First-principles data

[r²SCAN+rVV10] As4Te5Se (Cm), (100) surface: surface energy γ = 0.2 J/m^2